Computed values

Within r2SCAN meta-GGA, CsNa4Hg3F12 (Im-3) is found to have a mean Bader basin volume (Cs) of 30.9 Å³, a mean Bader basin volume (Na) of 7.7 Å³, a mean Bader basin volume (Hg) of 19.2 Å³ and a mean Bader basin volume (F) of 15.0 Å³.
Gd4UN5 (I4/m) was studied in r2SCAN meta-GGA, where its magnetic moment equals 0.00 μB per atom.